DFT results

| Compound | Space group | Theory | Result | measured |
|---|---|---|---|---|
| MgCa2Si2Se7 | P-42_1m | SevenNet-l3i5 (machine-learned potential) | elastic stiffness c11 37.17 GPa; elastic stiffness c12 17.78 GPa; elastic stiffness c13 7.03 GPa; elastic stiffness c33 51.50 GPa; elastic stiffness c44 -0.29 GPa | - |
| PdCoSr6Ba4 | Pmmm | PBEsol | electronic density of states near the Fermi level (within about 0.4 eV) 1.292 states/eV per atom; spin polarization near the Fermi level -17.73 %; maximum site-projected spin moment 0.703 μB | - |
| Co2B | Fddd | OFR2 | calculated band gap 0.0 eV | Co2B (I4/mcm): band gap 0 eV (a metal, no gap) |
| NbVO5 | P4/nmm | rev-vdW-DF2 | mean atomic volume 13 Å3/atom | - |